Calculated properties

ordered Mg0.25Zn0.75Se (space group P-43m), As on the Se site, an ordered alloy | G0W0@r2SCAN + r2SCAN relaxation energies (remark: a charge may not be stable; the host's gap may be too narrow; not converged with the cell's size; not checked against measurements) | transition level ε(+2/+1) measured from the VBM: 0.10 eV | transition level ε(+1/0) measured from the VBM: 0.63 eV
beta-Si3N4 (space group P63/m), Cd on Si's site, charge 0, spin 1, about Cs symmetry, nucleus: Si with 4 N at 1.71 to 1.73 Å, 1.73 Å from the atom with the most spin, mean of 3 alike | PBEsol on HSE06 geometries | local spin population from Voronoi analysis: 0.003 electrons